{"compound": "(NH4)3Si4H8Cl3", "space_group": "P2", "method": "r²SCAN+rVV10", "calculated density [g/cc]": 1.41, "energy relative to the most stable decomposition products [meV atom⁻¹]": 27, "E_coh per atom [eV atom⁻¹]": 3.21}
{"compound": "InOI", "space_group": "Pmmn", "method": "r²SCAN+rVV10", "calculated density [g/cc]": 5.91, "energy relative to the most stable decomposition products [meV atom⁻¹]": 35, "E_coh per atom [eV atom⁻¹]": 3.61}
{"compound": "MgTcP", "space_group": "P4/nmm", "method": "r²SCAN", "calculated density [g/cc]": 5.26, "energy relative to the most stable decomposition products [meV atom⁻¹]": 85, "E_coh per atom [eV atom⁻¹]": 4.33, "DOS at EF [per eV per atom]": 0.46}
{"compound": "BaTiB2O6", "space_group": "Pmn21", "method": "r²SCAN", "calculated density [g/cc]": 3.96, "energy relative to the most stable decomposition products [meV atom⁻¹]": 56, "E_coh per atom [eV atom⁻¹]": 6.61}
{"compound": "Pt2CuGa", "space_group": "P4/mmm", "method": "r²SCAN", "calculated density [g/cc]": 15.54, "E_coh per atom [eV atom⁻¹]": 4.98, "DOS at EF [per eV per atom]": 0.221}
{"compound": "Y2Sc2Si2C", "space_group": "I4/mmm", "method": "r²SCAN", "calculated density [g/cc]": 3.88, "energy relative to the most stable decomposition products [meV atom⁻¹]": -92, "E_coh per atom [eV atom⁻¹]": 5.63, "DOS at EF [per eV per atom]": 0.06}
{"compound": "NaPb2NdS4", "space_group": "P4/mmm", "method": "r²SCAN+rVV10", "calculated density [g/cc]": 5.96, "energy relative to the most stable decomposition products [meV atom⁻¹]": 56}
{"compound": "TiPN3", "space_group": "C2/c", "method": "r²SCAN", "calculated density [g/cc]": 4.08, "energy relative to the most stable decomposition products [meV atom⁻¹]": 76, "E_coh per atom [eV atom⁻¹]": 5.51}